Task: estimate the optB88-vdW on rev-vdW-DF2 geometries result for an ordered monolayer of the carboxylic acid C19H38O2 (R-COOH → RCOO* + H*, R = octadecyl, H* on a surface anion) on unpassivated (110) face of rutile-structured SnO2 (remark: not checked against measurements; sensitive to the slab's thickness; a small difference, which magnifies errors).
Answer: energy change per molecule added on taking the packing density from 2.33 to 3.11 per nm² (negative if energy is released) -4.2 eV

Q: What does BEEF-vdW on rev-vdW-DF2 geometries give for an ordered monolayer of the carboxylic acid C12H25NO2 (R-COOH → RCOO* + H*, R = 11-aminoundecyl, H* on a surface anion) on bare (10-10) surface of AlN (remark: not checked against measurements; a small difference, which magnifies errors)?
A: The energy change per molecule added on taking the packing density from 2.59 to 3.24 per nm² (negative if energy is released) is -5.1 eV and the energy change per molecule added on taking the packing density from 3.24 to 4.32 per nm² (negative if energy is released) is -2.8 eV.